Relaxed structures from a DFT study of H on S's site in free-standing monolayer 1T-PtS2

They can include metastable forms and reference structures, such as a clean host or a free molecule. Learned potentials proposed many of the starting structures, and made any amorphous part.

A slab (HPt25S49, charge -1), relaxed in rev-vdW-DF2:
75
Lattice="17.756 0 0 -8.878 15.3771 0 0 0 18" pbc="T T F"
S 0 4.104 7.746
S 3.627 4.145 7.723
S 14.131 4.144 7.725
S -1.787 7.188 7.741
S 1.787 7.188 7.741
S 8.878 13.207 7.7
S 1.722 1.034 7.814
S 5.306 1.034 7.785
S 8.878 1.039 7.793
S 12.45 1.034 7.786
S 16.032 1.034 7.813
S 7.12 4.092 7.806
S 10.638 4.092 7.807
S 5.344 7.174 7.776
S 8.879 7.16 7.797
S 12.413 7.174 7.777
S 7.104 10.23 7.778
S 10.652 10.231 7.778
S -3.565 10.255 7.768
S 0 10.265 7.75
S 3.565 10.255 7.767
S -5.338 13.328 7.777
S -1.781 13.34 7.765
S 1.781 13.34 7.765
S 5.337 13.327 7.777
Pt 3.525 0.006 9.022
Pt 7.092 0.007 9.021
Pt 10.664 0.006 9.022
Pt 14.231 0.005 9.023
Pt -1.724 3.103 8.965
Pt 1.724 3.102 8.965
Pt 5.3 3.079 9.028
Pt 12.457 3.079 9.03
Pt -3.546 6.149 9.003
Pt 3.546 6.149 9.001
Pt 7.101 6.144 9.042
Pt 10.656 6.144 9.043
Pt 0 6.165 8.973
Pt -5.326 9.223 9.026
Pt -1.776 9.234 8.996
Pt 1.776 9.234 8.996
Pt 5.326 9.223 9.025
Pt 8.878 9.216 9.03
Pt -3.556 12.308 9.013
Pt 0 12.311 9.003
Pt 3.556 12.308 9.012
Pt 7.104 12.287 9.016
Pt 10.652 12.288 9.017
Pt 8.879 3.069 9.062
Pt 8.876 15.372 9.076
H -0.004 1.251 10.033
S 3.484 2.069 10.248
S 14.273 2.068 10.25
S -1.749 5.121 10.218
S 1.751 5.121 10.216
S 0 8.215 10.235
S -1.771 11.281 10.248
S 1.771 11.281 10.248
S 7.08 2.042 10.288
S 10.677 2.042 10.289
S 5.307 5.128 10.272
S 8.878 5.124 10.3
S 12.45 5.128 10.273
S -3.53 8.196 10.256
S 3.53 8.195 10.256
S 7.095 8.199 10.278
S 10.661 8.2 10.279
S -5.315 11.279 10.273
S 5.315 11.278 10.273
S 8.878 11.269 10.261
S -7.107 14.327 10.265
S 7.106 14.323 10.265
S -3.56 14.355 10.259
S 0 14.355 10.256
S 3.56 14.354 10.26

A slab (HPt64S127, charge -1), relaxed in r2SCAN+rVV10:
192
Lattice="28.1884 0 0 -14.0942 24.4119 0 0 0 18" pbc="T T F"
S 3.634 4.129 7.698
S 24.556 4.129 7.699
S -1.771 7.125 7.748
S 1.771 7.125 7.748
S 14.094 22.288 7.725
S 1.719 1.021 7.828
S 5.272 1.02 7.783
S 8.808 1.024 7.791
S 12.332 1.022 7.795
S 15.856 1.022 7.795
S 19.38 1.025 7.79
S 22.916 1.02 7.783
S 26.469 1.022 7.828
S 0 4.046 7.772
S 7.063 4.073 7.788
S 10.573 4.071 7.804
S 14.094 4.071 7.806
S 17.615 4.071 7.804
S 21.125 4.073 7.788
S 5.306 7.135 7.775
S 8.818 7.123 7.799
S 12.335 7.12 7.808
S 15.854 7.12 7.808
S 19.37 7.123 7.798
S 22.882 7.135 7.774
S -3.535 10.176 7.771
S 0 10.177 7.757
S 3.535 10.176 7.772
S 7.056 10.174 7.793
S 10.575 10.17 7.803
S 14.094 10.169 7.807
S 17.613 10.17 7.803
S 21.133 10.175 7.792
S -5.292 13.224 7.784
S -1.765 13.226 7.77
S 1.765 13.226 7.77
S 5.292 13.224 7.783
S 8.813 13.22 7.796
S 12.334 13.217 7.802
S 15.855 13.217 7.802
S 19.375 13.221 7.796
S -7.051 16.273 7.788
S -3.527 16.276 7.777
S 0 16.277 7.771
S 3.527 16.276 7.776
S 7.051 16.272 7.787
S 10.572 16.266 7.794
S 14.094 16.263 7.796
S 17.617 16.267 7.795
S -8.812 19.321 7.788
S -5.288 19.327 7.78
S -1.763 19.329 7.775
S 1.763 19.329 7.775
S 5.288 19.327 7.779
S 8.812 19.321 7.787
S 12.329 19.307 7.787
S 15.86 19.307 7.787
S -10.576 22.373 7.787
S -7.05 22.38 7.781
S -3.525 22.383 7.781
S 0 22.383 7.782
S 3.525 22.383 7.78
S 7.051 22.38 7.78
S 10.576 22.373 7.786
Pt 3.507 0.002 9.031
Pt 7.037 0.003 9.027
Pt 10.567 0.001 9.035
Pt 14.094 0 9.036
Pt 17.621 0.001 9.034
Pt 21.151 0.003 9.026
Pt 24.681 0.002 9.03
Pt -1.742 3.064 8.98
Pt 1.742 3.064 8.979
Pt 5.274 3.059 9.017
Pt 8.806 3.051 9.046
Pt 12.331 3.05 9.049
Pt 15.858 3.05 9.049
Pt 19.383 3.051 9.045
Pt 22.915 3.059 9.016
Pt 0 6.102 8.983
Pt 3.527 6.102 8.997
Pt 7.048 6.105 9.035
Pt 21.141 6.105 9.034
Pt 24.661 6.102 8.997
Pt -5.286 9.157 9.03
Pt -1.762 9.154 9.002
Pt 1.762 9.154 9.003
Pt 5.286 9.157 9.03
Pt 8.809 9.155 9.046
Pt 19.379 9.155 9.045
Pt -7.046 12.207 9.038
Pt -3.523 12.207 9.021
Pt 0 12.206 9.012
Pt 3.523 12.207 9.021
Pt 7.047 12.207 9.038
Pt 10.57 12.205 9.048
Pt 17.618 12.205 9.048
Pt -8.808 15.257 9.04
Pt -5.285 15.259 9.029
Pt -1.762 15.258 9.019
Pt 1.761 15.258 9.018
Pt 5.285 15.258 9.029
Pt 8.808 15.257 9.04
Pt 12.332 15.255 9.045
Pt 15.857 15.255 9.045
Pt -10.57 18.306 9.039
Pt -7.047 18.31 9.031
Pt -3.524 18.311 9.023
Pt 0 18.31 9.02
Pt 3.524 18.311 9.022
Pt 7.047 18.31 9.03
Pt 10.57 18.306 9.038
Pt 14.094 18.303 9.036
Pt -8.812 21.362 9.03
Pt -5.288 21.363 9.026
Pt -1.763 21.362 9.025
Pt 1.763 21.362 9.024
Pt 5.288 21.363 9.025
Pt 8.812 21.362 9.028
Pt 12.334 21.352 9.027
Pt 15.854 21.352 9.028
Pt 0 0.001 9.09
Pt 10.571 6.102 9.052
Pt 14.094 6.101 9.055
Pt 17.618 6.102 9.051
Pt 12.333 9.153 9.053
Pt 15.856 9.153 9.053
Pt 14.094 12.204 9.051
H 0 1.239 10.053
S 3.488 2.055 10.247
S 24.7 2.055 10.247
S -1.753 5.075 10.218
S 1.753 5.075 10.218
S 0 8.142 10.24
S 7.031 2.032 10.28
S 10.57 2.027 10.293
S 14.095 2.028 10.292
S 17.619 2.027 10.292
S 21.158 2.032 10.28
S 5.276 5.091 10.264
S 8.804 5.085 10.291
S 12.331 5.082 10.3
S 15.858 5.082 10.3
S 19.385 5.085 10.291
S 22.912 5.091 10.263
S -3.512 8.135 10.258
S 3.511 8.135 10.259
S 7.042 8.139 10.284
S 10.568 8.137 10.298
S 14.095 8.136 10.302
S 17.62 8.137 10.298
S 21.147 8.139 10.283
S -5.278 11.194 10.279
S -1.758 11.187 10.257
S 1.758 11.188 10.257
S 5.278 11.194 10.279
S 8.804 11.191 10.291
S 12.331 11.189 10.298
S 15.858 11.189 10.298
S 19.384 11.191 10.291
S -7.041 14.243 10.283
S -3.518 14.242 10.27
S 0 14.24 10.262
S 3.518 14.242 10.269
S 7.041 14.243 10.283
S 10.567 14.241 10.291
S 14.094 14.24 10.294
S 17.622 14.241 10.292
S -8.801 17.291 10.286
S -5.28 17.293 10.274
S -1.76 17.292 10.266
S 1.76 17.293 10.266
S 5.28 17.294 10.273
S 8.801 17.291 10.285
S 12.33 17.29 10.286
S 15.858 17.29 10.287
S -10.563 20.34 10.284
S -7.044 20.344 10.275
S -3.523 20.344 10.27
S 0 20.342 10.269
S 3.523 20.344 10.269
S 7.044 20.344 10.273
S 10.562 20.34 10.283
S 14.094 20.338 10.271
S -12.329 23.372 10.279
S -8.811 23.394 10.272
S -5.291 23.395 10.274
S -1.763 23.391 10.278
S 1.763 23.39 10.277
S 5.291 23.394 10.273
S 8.81 23.394 10.271
S 12.329 23.372 10.279
